orthorhombic BeSiN2, niobium atom occupying a silicon lattice site (Nb(Si)), site fraction 1/8
functional: DFT-r2SCAN
substitution energy E_sub: 3.5 eV

Zr3AlC2 MAX phase, gold atom occupying a zirconium lattice site (Au(Zr)) (6-fold site), site fraction 1/24
functional: DFT-PBEsol
substitution energy E_sub: 6.5 eV

Ti2FeIr2PdGa2 in P-4m2, #115
functional: DFT-r2SCAN
cell parameter a: 4.073 Å
unit-cell parameter c: 6.700 Å
ρ_calc: 11.68 g cm⁻³
mean nearest-neighbor separation: 2.605 Å
avg. distance from Ga to its 14 NNs: 2.808 Å

Sc5Si2Te2, (001) slab, thickness t ≈ 11 Å (ordered-cell indices), La substitution at the outermost Sc sites
functional: DFT-r2SCAN
work function: 2.3 eV

SrCa2Zn2 in I4/mmm, #139
functional: DFT-HSE06
electronic DOS in a window of about ±0.4 eV centered on the Fermi energy: 0.751 states/eV per atom

bcc Ta(001) surface, slab thickness = 8.2 Å
functional: HSEsol
electronic DOS in a window of about ±0.2 eV centered on the Fermi energy: 0.636 states/eV per atom

ordered OsAl0.5In0.5O4 in P-1, #2
functional: DFT (LDA)
total magnetic moment per atom: 0.1 μ_B/atom

GaAs(100) surface in P4_2/mnm, #136, slab thickness = 17.3 Å
functional: CHGNet 0.3.0 (machine-learned potential)
surface energy per unit area: 0.1 J/m2
observed: GaAs (zinc-blende, F-43m): surface energy 0.86 J/m² ((110) face)